Simulation summary

compound, space group, system, functional, remark, result
alpha-gallium mononitride, -, "Mn–Sc defect pair (Mn(Ga)–Sc(Ga)), charge -1, spin 5/2, about Cs symmetry, nucleus: Ga with 4 N at 1.90 to 1.96 Å, 3.19 Å from the atom with the most spin, mean of 2 alike", DD-PBE0 on HSE06 geometries, -, ⁶⁹Ga quadrupolar coupling constant CQ -12.8 MHz; Voronoi atomic spin population ρ 0.011 electrons
gaseous RuH3(SiH3)(PF3)3, -, -, ωB97X-D3(BJ), -, permanent electric dipole moment (μ) 0.37 D
hydrogen-passivated Si(110) surface with one H per outermost Si atom, -, "surface Si atom (bonded to 3 Si, and to Cl of the adsorbate; 2.1 Å below the adsorbate-free surface's top heavy atom) beside reacted ClF3 (split into Cl (on Si) and 3 × F (on Si)), adsorbed at a surface density of 0.80 × 10¹⁴ per cm²", r2SCAN on r2SCAN+rVV10 geometries, other products may be lower, "ground-state QTAIM charge of Si 0.47 e; Bader charge on Si in the core-hole state, including the charge of the hole -0.65 e"
"SiO2(101) (α-cristobalite, 4.9 single silanols/nm²)", -, "band of the O-H stretch of OH bonded to Hf and Si (one mode per cell) at the reacting site before the step O-Hf(NEtMe)(OH)2* + H2O → O-Hf(OH)3* + HNEtMe (earlier: Hf(NEtMe)4 binds at O-H and loses NEtMe as HNEtMe, then H2O replaces the grafted group's NEtMe with OH, releasing HNEtMe (twice)), simulation cell of 1.6 nm²", r2SCAN+rVV10, not checked against measurements, surface-normal component of the infrared intensity per cell 11 km/mol
the reaction RuO4* → RuO3* + O* on Ru/Si-terminated CsCl-type RuSi(110) precovered with 7.2 CH3 per nm², -, 0.97 nm² cell, rev-vdW-DF2, "this method missed its lab check on clean surfaces' barriers; the surface itself rearranges; an adsorbed state may be short-lived; no saddle, and the path may rise further", "forward barrier on the proposed reaction coordinate, measured from the adsorbed reactant 0.34 eV"
unmodified α-Al2O3(0001) surface, -, "reaction AlCl3(PEt3)* + 3 H* (on O) → Al vacancy holding 3 H + AlCl3(PEt3)(g) at a top Al atom (originally bonded to 3 O), cell area 1.37 nm²", rev-vdW-DF2//r2SCAN+rVV10, not checked against measurements; a state may be metastable, etch product desorption energy 2.64 eV
hafnium diboride, P6/mmm, "Al diffusion via vacancies, at a Hf lattice site with a paired Hf vacancy, rich limits bounded by the pure elements or by spontaneously forming vacancies, no competing compounds included", r²SCAN, this method missed its lab check; may not be converged with the cell's size; an upper bound; a lower path may be missing; diffusion in real samples may be far faster, Hf-rich activation energy for diffusion via equilibrium vacancies 10.02 eV; B-rich activation energy for diffusion via equilibrium vacancies 6.81 eV
solid Cr(tBu-amd)2(C4H6N3) (C4H6N3 has SMILES Cc1n[n-]c(C)n1), -, "molecular solid crystallizing in C2/c, primitive cell containing 2 formula units", PBE0-D4//rev-vdW-DF2, the same calculation in rev-vdW-DF2 missed its lab check on differences between like compounds, "ΔE_sub (static, no vibrations) 124.1 kJ mol⁻¹; enthalpy of sublimation at 298 K 119.3 kJ mol⁻¹; D4 dispersion contribution to the static sublimation energy 142.1 kJ mol⁻¹"